Calculations on gaseous GeMe(NH2)2 (name: diamido(methyl)germanium) with ωB97M-V//ωB97X-D3(BJ) yield an E(cation, optimized) − E(cation, neutral geometry) of -1.25 eV and an E(anion, optimized) − E(anion, neutral geometry) of -0.75 eV. With rev-vdW-DF2, we obtain for the reaction Cu(hfac)(vtms)* → Cu(vtms)* + hfac* on Al-terminated θ-CuAl2(001) precovered with 21.9 Cu per nm² (1.83 nm² cell, hfac: hexafluoroacetylacetonate, vtms: vinyltrimethylsilane, SiC5H12) (remark: the saddle has no imaginary mode on a rigid slab; the surface itself rearranges; counts from the reactant's rearranged layer; the layer is metastable) a r(Cu···O) of the scissile bond in the transition structure of 2.87 Å, a net Bader charge on the adsorbate in the activated complex of -0.61 e and a ZPVE correction to the forward barrier height of 0.01 eV. With ωB97M-V//ωB97X-D3(BJ), we obtain for the gas-phase dissociation c-C4F6⁻ → C4F5 (SMILES F[C]1C(F)=C(F)C1(F)F) + F⁻ (parent molecule: hexafluorocyclobutene) (remark: not checked against measurements) a fragmentation energy at 0 K of 2.28 eV. With r2SCAN ΔSCF on r2SCAN+rVV10 geometries, we obtain for a C atom (in C2H6NSn; bonded to 3 H and N; one of 2 alike) of the adsorbed product of the step O-H* + (O)2Sn(NMe2)2* → (O)3Sn(NMe2)* + HNMe2 (earlier: Sn(NMe2)4 binds at O-H and loses NMe2 as HNMe2, then the grafted group loses NMe2 as HNMe2 to another O-H) on amorphous SiO2 with 4.1 OH groups/nm² (0.69 nm⁻² coverage) (remark: its lab check passed, but had no case like this; one small patch, and a learned potential made the glass; the surface is metastable, as it has a lower form; the product may have lower forms) a binding energy E_b of the carbon 1s level with respect to the vacuum level of the surface without adsorbates (calibrated to one measured line) of 291.31 eV.